MACE-MPA-0 (machine-learned potential) gives Fe$_3$Co$_3$Ni$_2$ in P4mm (remark: without LO-TO splitting) a top zone-centre optical mode of 252 1/cm.

r2SCAN predicts that Sr$_2$ScAuO$_6$ in Fm-3m has an E$_f$ of -2.33 eV per atom.

r2SCAN+rVV10 gives CrMoS$_4$Cl in P4/nmm a magnetization M of 0.00 μB per atom.

PBEsol gives RbTiBr$_3$ in P6$_3$/mmc a theoretical band gap E$_g$ of 0.00 eV.

r2SCAN gives GeSn$_6$C in R3m (at 8 GPa) a near-Fermi-level density of states (DOS, window half-width ≈ 0.2 eV) of 0.303 states/eV per atom.

PBEsol predicts that WTiCrC$_3$ in P-6m2 (P-6m2 ordering, 14% unlike pairs) has a D$_{calc}$ of 9.206 g/cm³, an average nearest-neighbour interatomic distance of 2.105 angstrom, a length of lattice vector a of 2.861 angstrom and a c lattice constant of 16.27 angstrom.

HSE06 predicts that Be$_2$SnGePAs$_3$ in P1 (at 0.5 GPa) has a distance from Ge to its farthest first-shell neighbor of 2.446 angstrom and a relative volume variation of -0.643 %.

PBEsol gives MnSO$_4$ in Cmcm (biaxially strained by -3.6% in the (001) plane) a magnetization M of 0.83 μB per atom.

HSE06 predicts that TiNb$_{15}$ in Pm-3m (biaxially strained by +0.8% in the (110) plane) has a mean atomic volume of 17.8 Å³/atom.

WC gives Cd3Zn2Se2Te3 in R3m (+2.25% shear strain between [1-100] and [0001]) a hole effective mass (harmonic mean over directions) of 0.181 mₑ.

r2SCAN gives CsH3Cd2S2O10 in C2/m a Debye temperature from elastic constants of 303.1 K.

HSE06 predicts that ScIn$_3$C$_3$ in P6$_3$/mmc has a mean atomic volume of 15.3 Å³/atom.